We ran DFT (r2SCAN) on tetragonal Al2Pt2Lu (space group #139) and found that its net magnetization is 0.00 μB/atom.

We ran hybrid DFT (HSE06) on monoclinic CuBaSbSe3 (space group #11) and found that its net magnetization is 0.00 μB/atom.

When TaNbSe6 (space group P21/m) is calculated with r2SCAN+rVV10, the net magnetization is 0.00 μB/atom.

When rhombohedral PbNaP (space group #160) is calculated with DFT (r2SCAN), the net magnetization is 0.00 μB/atom.

When monoclinic Ni4Ti3P4 (space group #6) is calculated with DFT (r2SCAN), the net magnetization is 0.00 μB/atom.

We ran DFT (r2SCAN) on LaGeH (space group Cmcm) and found that its net magnetization is 0.00 μB/atom.

When orthorhombic Zn2CdLi3Sb3 (space group #44) is calculated with DFT (r2SCAN), the net magnetization is 0.00 μB/atom.

When rhombohedral ordered K0.5Li0.5NbO3 (space group #146) is calculated with DFT (r2SCAN), the net magnetization is 0.00 μB/atom.

When monoclinic BeLiKF4 (space group #15) is calculated with r2SCAN+rVV10, the net magnetization is 0.00 μB/atom.

When tetragonal Al2CaTe4 (space group #97) is calculated with r2SCAN+rVV10, the net magnetization is 0.00 μB/atom.

We ran DFT (r2SCAN) on NiPtZn2 (space group I4/mmm) and found that its net magnetization is 0.00 μB/atom.

We ran r2SCAN+rVV10 on PbSc2S4 (space group Pnma) and found that its net magnetization is 0.00 μB/atom.

We ran DFT (r2SCAN) on rhombohedral La2CH (space group #166) and found that its net magnetization is 0.00 μB/atom.

When cubic InTh3C (space group #221) is calculated with DFT-PBEsol, the net magnetization is 0.00 μB/atom.

When orthorhombic Al2MoNb5Zr4 (space group #38) is calculated with DFT (r2SCAN) (remark: the magnetic order is undecided), the net magnetization is 0.05 μB/atom.

When monoclinic PClF2 (space group #11) is calculated with DFT (r2SCAN), the net magnetization is 0.00 μB/atom.

When cubic Au2ScLi (space group #225) is calculated with DFT (r2SCAN), the net magnetization is 0.00 μB/atom.

When rhombohedral ScBrO2 (space group #166) is calculated with DFT (r2SCAN), the net magnetization is 0.00 μB/atom.

We ran rev-vdW-DF2 on Hf2NCl2 (space group R-3m) and found that its net magnetization is 0.00 μB/atom.

When Zn2Al (space group P63/mmc) is calculated with DFT (r2SCAN), the net magnetization is 0.00 μB/atom.

When tetragonal CsAsO2 (space group #81) is calculated with DFT (r2SCAN), the net magnetization is 0.00 μB/atom.

We ran r2SCAN+rVV10 on RbTl3I4 (space group Pm-3m) and found that its net magnetization is 0.00 μB/atom.

When alpha-SnSe (space group #62) is calculated with DFT (r2SCAN), the net magnetization is 0.00 μB/atom.

We ran DFT (r2SCAN) on cubic In2MgCl4 (space group #227) and found that its net magnetization is 0.00 μB/atom.